We ran PBEsol on TaTiRu2Rh2Co2 [Pmmm] (-2.4% biaxial strain in the (001) plane) and found that its lattice constant a is 3.601 Å, its lattice constant b is 3.691 Å, its lattice constant c is 7.744 Å, its density is 12.18 g/cm³, its mean distance to the nearest neighbour is 2.578 Å and its shortest distance from Ta to its first shell of neighbours is 2.578 Å.
When BaGa4Sr [Pmmm] is calculated with MACE-MPA-0 (machine-learned potential) (remark: without LO-TO splitting), the top optical phonon is 186 cm⁻¹.
When rutile (O2Ti) (-1.5% biaxial strain in the (001) plane) is calculated with PBE0, the calculated smallest direct gap is 4.029 eV. Experimentally, unstrained O2Ti (rutile, P42/mnm) has a smallest direct gap of 3.2 eV.
When GeSSe [P3m1] is calculated with LDA, the volume is 20.1 Å³ per atom.
We ran PBE on Co6Nb2Ni3V [P63mc] and found that its volume is 12.2 Å³ per atom.
We ran PBEsol on AgCuSn2 [Pmma] and found that its calculated band gap is 0.00 eV.
We ran PBEsol on Fe2TiV [P4/mmm] and found that its volume is 11.9 Å³ per atom.
When InGaAsSb [R3m] is calculated with LDA, the density of states within about 0.2 eV of the Fermi level is 0.115 states/eV per atom.
We ran PBE on HfZr3O8 [Amm2] (+1% biaxial strain in the (010) plane, other dimensions held) and found that its calculated smallest direct gap is 4.110 eV.
When CuF [P63/mmc] is calculated with PBE (remark: doubtful), the density of states within about 0.2 eV of the Fermi level is 0.460 states/eV per atom.
When AgLaO2 [P63/mmc] (at 10 GPa) is calculated with GW (G0W0@PBE), the calculated band gap is 4.35 eV.
We ran LDA on ZnPb2SnO5 [P3m1] (+1.6% biaxial strain in the (0001) plane, other dimensions held) and found that its calculated band gap is 0.00 eV.